{"formula": "monoclinic SrGeO3(10-1) on orthorhombic Ag3PS4(010)", "xc": "r²SCAN+rVV10", "work of separation [J/m²]": 0.582, "shortest distance across [Å]": 2.42, "interface dipole [eV]": -0.191}
{"formula": "body-centered cubic Na(110) on hexagonal ZrB2(11-20), lattice match 3", "xc": "r²SCAN+rVV10", "work of separation [J/m²]": 1.66, "shortest distance across [Å]": 2.73, "contact potential [eV]": -1.22}
{"formula": "interface of AlAs with In0.25Al0.75As0.3125P0.6875 grown on GaAs(110)", "xc": "HSE06 with spin–orbit coupling", "electron barrier from the first layer into the second [eV]": -0.0343, "hole barrier from the first layer into the second [eV]": 0.136, "calculated first layer's gap [eV]": 1.97, "calculated second layer's gap [eV]": 2.07}
{"formula": "cubic LaMg(110) on CsCl-type PrMg(110)", "xc": "r²SCAN+rVV10", "work of separation [J/m²]": 1.99, "shortest distance across [Å]": 3.39, "contact potential [eV]": -0.112}
{"formula": "Im-3m W(100) on P2/c InNbO4(010)", "xc": "r²SCAN+rVV10 with HSE06 band edges", "remark": "this method failed a lab check: a barrier's change between two metals on one substrate", "electron barrier [eV]": 0.581, "hole barrier [eV]": 4.29}
{"formula": "I4/mmm TiAl3(112) on I41/a CaMoO4(001)", "xc": "r²SCAN+rVV10", "shortest distance across [Å]": 1.81, "interface dipole [eV]": -0.105}
{"formula": "cubic ScPt3(110)/antifluorite Na2O(110) contact, lattice match 4", "xc": "r²SCAN+rVV10 with HSE06 band edges", "remark": "this method failed a lab check: a barrier's change between two metals on one substrate", "electron barrier [eV]": 1.08, "hole barrier [eV]": 2.52}
{"formula": "tetragonal CuAl2(101)/orthorhombic LaAsTe(001) contact", "xc": "r²SCAN+rVV10 with HSE06 band edges", "remark": "this method failed a lab check: a barrier's change between two metals on one substrate", "electron barrier [eV]": 0.0764, "hole barrier [eV]": 0.379}
{"formula": "cubic CaSe(100) on hexagonal perovskite Ba5Ta4O15(0001)", "xc": "r²SCAN+rVV10", "work of separation [J/m²]": 0.471, "shortest distance across [Å]": 2.27, "interface dipole [eV]": 1.71}
{"formula": "tetragonal K2PtCl4(001) on cubic KCl(100)", "xc": "r²SCAN+rVV10", "work of separation [J/m²]": 0.213, "shortest distance across [Å]": 3.03, "interface dipole [eV]": -1.18}
{"formula": "pyrochlore Bi2Ir2O7(111)/hexagonal Li3P(0001) contact", "xc": "r²SCAN+rVV10 with HSE06 band edges", "remark": "this method failed a lab check: a barrier's change between two metals on one substrate", "electron barrier [eV]": 0.308, "hole barrier [eV]": 0.977}
{"formula": "tetragonal GeO2(101) covered by rhombohedral MgCN2(01-12)", "xc": "r²SCAN+rVV10 with HSE06 band edges", "valence offset (film less substrate) [eV]": 1.27, "conduction offset (film less substrate) [eV]": 2.54}
{"formula": "monoclinic La2Si2O7(001) covered by zircon-type TaBO4(110)", "xc": "r²SCAN+rVV10 with HSE06 band edges", "valence offset (film less substrate) [eV]": -1.03, "conduction offset (film less substrate) [eV]": -2.68}
{"formula": "t-HfO2(100) covered by orthorhombic SnWO4(010)", "xc": "r²SCAN+rVV10 with HSE06 band edges", "valence offset (film less substrate) [eV]": 1.23, "conduction offset (film less substrate) [eV]": -3.30}
{"formula": "zircon-type CaCrO4(100) on tetragonal SnO2(100)", "xc": "r²SCAN+rVV10", "work of separation [J/m²]": 0.475, "shortest distance across [Å]": 2.15, "interface dipole [eV]": -1.01}
{"formula": "B-type pentoxide-type Nb2O5(111)–Ir(001) interface", "xc": "r²SCAN+rVV10 with HSE06 band edges", "electron barrier [eV]": 0.935}